{"formula": "InAsS4", "sg": "P2/m", "xc": "Boltzmann equation in r²SCAN+rVV10", "remark": "without scattering by electrons", "maximum-to-minimum directional phonon thermal conductivity ratio at room temperature from vdW-corrected r²SCAN": 4.23, "minimum principal component of κph(300 K) from the BTE at the r²SCAN level [W/mK]": 1.66, "isotropic average of the lattice thermal conductivity tensor at room temperature (Boltzmann transport, r2SCAN meta-GGA) [W/mK]": 5.08}
{"formula": "CrGeSe3", "sg": "R-3", "xc": "Boltzmann equation in r²SCAN+rVV10", "remark": "without scattering by spins", "maximum-to-minimum directional phonon thermal conductivity ratio at room temperature from vdW-corrected r²SCAN": 9.5, "minimum principal component of κph(300 K) from the BTE at the r²SCAN level [W/mK]": 2.04, "isotropic average of the lattice thermal conductivity tensor at room temperature (Boltzmann transport, r2SCAN meta-GGA) [W/mK]": 13.53}